At the DFT-PBE level, monoclinic LaTaO4(001) (P2_1/c) (d_slab = 7.6 Å) (remark: doubtful: it includes the strain energy of another functional's geometry) shows a surface energy of 0.8 J/m². According to TPSS, antifluorite Mg2Ge (Fm-3m) has a calculated gap between filled and empty levels of 0.079 eV. According to DFT (LDA), phenacite-type Ge3N4(0001) (d_slab = 4.6 Å) has an electron affinity of 5.8 eV. At the DFT-PBE level, ordered Hf0.5Zr0.5O2(010) (P2_1/m) (d_slab = 7.2 Å) shows an ionization potential of 5.9 eV. At the PW91 level, C3Si(11-20) (R3m) (d_slab = 8.5 Å) (remark: doubtful: it includes the strain energy of another functional's geometry) shows a surface energy of 2.2 J/m². According to PBE+rVV10L, D022 VPd3(100) (d_slab = 7.6 Å) (remark: doubtful: it includes the strain energy of another functional's geometry) has a surface energy of 2.2 J/m². At the DFT-PBEsol level, Ag2CuAl2 (Immm) shows a volume of 15 Å³ per atom. According to DFT-PBE, Cr2SiO4 (Fdd2) has a largest spin moment on one atom of 3.174 μB. At the DFT-r2SCAN level, the (100) surface of YNi2Si2 (I4/mmm) (5.9 Å film) (remark: doubtful) shows a density of states within about 0.2 eV of the Fermi level of 0.565 states/eV per atom. According to DFT-PBE, Ni2B (I4/mcm) has a lattice constant a of 4.975 Å, a lattice constant c of 4.264 Å, a density of 8.069 g/cm³, a mean distance to the nearest neighbour of 2.133 Å and a shortest distance between two atoms of 2.132 Å. As measured, it has a = 4.993, c = 4.249 Å (CuAl2 type) and a density of 7.9 g/cm³ (CuAl2 type). According to DFT-PBEsol, Rb2SiBrI5(100) (I4mm) (d_slab = 15.8 Å) has an electron affinity of 5.3 eV. According to DFT (LDA), Sc2CN (P4/mmm) has a volume of 12 Å³ per atom.